Computed values

NiAl (CsCl prototype), Σ3 (112)[11̄0] symmetric tilt grain boundary, P on Ni site, on a Ni site at a distance of 2.4 Å from the grain boundary plane, 1 solute atom per 0.80 nm² of boundary / r2SCAN meta-GGA (remark: not checked against measurements) / segregation energy from a substitutional site in bulk NiAl (negative if bound) -0.02 eV
NiAl(110)/O-terminated α-quartz SiO₂(0001) coincidence interface with Mn substituted on Al sites, substituting for Al 3.5 Å from the interface plane, one solute atom per 1.74 nm², matched at 15:8 surface cells, rotated by 30°, SiO₂ strained by 2.9% and 0.8% / r2SCAN meta-GGA (remark: not checked against measurements; an idealized interface, with no sites tried inside the SiO2; the partner has distorted) / segregation energy from a substitutional site in bulk NiAl (negative if bound) -0.02 eV
Si substituting for Ni at the coincidence interface of NiAl(110) with Si-terminated 3C-SiC(111), substituting for Ni 1.1 Å from the interface plane, one solute atom per 1.16 nm², matched at 10:14 surface cells, rotated by 10.9°, SiC strained by 1.4% and -0.6% / r2SCAN meta-GGA (remark: not checked against measurements; an idealized interface, with no sites tried inside the SiC) / segregation energy from a substitutional site in bulk NiAl (negative if bound) -0.88 eV
Si substituting for Ni at the coincidence interface of NiAl(110) with two sheets of graphene, substituting on the most open Ni site, one solute atom per 1.04 nm², matched at 9:20 surface cells, rotated by 30°, graphene strained by 0.8% and -1.2% / r²SCAN+rVV10 (remark: not checked against measurements; an idealized interface, with no sites tried inside the graphene; a lower, rearranged form isn't counted) / segregation energy from a substitutional site in bulk NiAl (negative if bound) -1.43 eV